Simulation summary

Within GGA-PBEsol, an Y dopant on an In site in Ga1 In1 O4 Zn1 in No. 160 (ordered model, charge q = 0) (remark: its small supercell probably lowers the symmetry) is found to have an on-site force constant of Y (softest direction) of 8.5 eV/Å², an on-site force constant of Y (intermediate direction) of 17.0 eV/Å² and an on-site force constant of Y (stiffest direction) of 17.0 eV/Å².
A substitutional Y dopant in Si (relaxed off-site Y configuration, +1 charge state) was studied in HSE (remark: rough, as its electronic state depends on the k-points), where its on-site force constant of Y (softest direction) equals 4.6 eV/Å², its on-site force constant of Y (intermediate direction) equals 7.4 eV/Å² and its on-site force constant of Y (stiffest direction) equals 13.1 eV/Å².
Within HSE, an Y dopant on an Al site in Al1 N1 (charge state q = 0) is found to have an on-site force constant of Y (softest direction) of 20.0 eV/Å², an on-site force constant of Y (intermediate direction) of 24.9 eV/Å² and an on-site force constant of Y (stiffest direction) of 24.9 eV/Å².
An Y dopant on a Ga site in Ga1 N1 (charge state q = 0) was studied in HSE (remark: from a small supercell, whose images affect the defect strongly), where its on-site force constant of Y (softest direction) equals 18.3 eV/Å², its on-site force constant of Y (intermediate direction) equals 22.0 eV/Å² and its on-site force constant of Y (stiffest direction) equals 22.0 eV/Å².
Within r²SCAN, Y on Sn's site in rutile SnO2 in P42/mnm (charge -1) is found to have an on-site force constant of Y (softest direction) of 11.5 eV/Å², an on-site force constant of Y (intermediate direction) of 19.6 eV/Å² and an on-site force constant of Y (stiffest direction) of 23.6 eV/Å².
Within r²SCAN, an Y dopant on a Ga site in As1 Ga1 (charge state q = 0) is found to have an on-site force constant of Y (in any direction) of 10.4 eV/Å².
A substitutional Y dopant in diamond (C) (q = -1) was studied in GGA-PBEsol (remark: from a small supercell, whose images affect the defect strongly), where its on-site force constant of Y (in any direction) equals 33.3 eV/Å².
Within HSE, an Y dopant on a Mg site in Mg1 O1 (q = +1) is found to have an on-site force constant of Y (in any direction) of 24.0 eV/Å².
An Y dopant on an Al site in alpha-Al2O3 in No. 167 (charge state q = 0) was studied in GGA-PBEsol, where its on-site force constant of Y (softest direction) equals 16.1 eV/Å², its on-site force constant of Y (intermediate direction) equals 30.9 eV/Å² and its on-site force constant of Y (stiffest direction) equals 30.9 eV/Å².
Within r²SCAN, Y on B's site in cubic BAs in F-43m (neutral, Y relaxed off the site, like an interstitial beside a vacancy) is found to have an on-site force constant of Y (softest direction) of 7.3 eV/Å², an on-site force constant of Y (intermediate direction) of 23.8 eV/Å² and an on-site force constant of Y (stiffest direction) of 23.8 eV/Å².